Computed values

NiAg₂Cu₅ (Pmmm), Pt dopant on a Cu site (next to 2 Ag and 10 Cu), substitution level 1/20; r2SCAN meta-GGA; substitution energy: -0.89 eV
In₄GaAl₂P₇ (Imm2), S dopant on a P site (site 3 of 7), substitution level 1/14; MACE-MPA-0 (machine-learned potential); substitution energy: -0.26 eV
Pt2Si (P31m), Ta substituting for Pt (11-fold site), 1 in 18; GGA-PBEsol; substitution energy: 0.42 eV
α-AgGaO₂ (R3̄m), Al dopant on a Ga site, substitution level 1/13; HSE06 hybrid DFT (remark: doubtful: it includes the strain energy of another functional's geometry); substitution energy: -2.90 eV
TaMn₄Rh (F4̄3m), Ni dopant on a Rh site, substitution level 1/4; PET-OMat-S (machine-learned potential); substitution energy: 0.63 eV
Ti3AgS6 (P-31c), Se substituting for S, 1 in 24; GGA-PBEsol; substitution energy: 0.40 eV
CoPSe (Pca2₁), Si dopant on a P site, substitution level 1/8; HSE06 hybrid DFT (remark: doubtful: it includes the strain energy of another functional's geometry); substitution energy: 1.66 eV
ScTiNi (Pnma), Ta substituting for Sc, 1 in 8; r2SCAN meta-GGA; substitution energy: 0.84 eV
MgSeO₄ (Pnma), H dopant on an O site (site 3 of 3), substitution level 1/32; SevenNet-l3i5 (machine-learned potential); substitution energy: 1.72 eV
quadruple perovskite LaRu₄Cu₃O₁₂, S dopant on an O site, substitution level 1/24; r2SCAN meta-GGA; substitution energy: 2.41 eV
ordered In₀.₇₅Ga₀.₂₅P₀.₂₅Sb₀.₇₅ (R3m), Te dopant on a P site, substitution level 1/4; HSE06 hybrid DFT (remark: doubtful: it includes the strain energy of another functional's geometry); substitution energy: 0.06 eV
Na₂CdBr₄ (Cmmm), Rb dopant on a Na site, substitution level 1/8; PET-MAD-S 1.6 (machine-learned potential); substitution energy: -0.03 eV